Computed values

According to DFT (r2SCAN), the Si-terminated fluorite NiSi2(111) / 8 F atoms per nm² / Si-terminated fluorite NiSi2(111) junction (listed from the bottom up, close-packed rows parallel, the two leads twinned) (remark: an idealized interface; a lower structure may exist) has a mean Bader partial charge of F in the interlayer of -0.89 e, a closest F-Si approach of 1.59 Å and a closest F-Ni approach of 2.95 Å.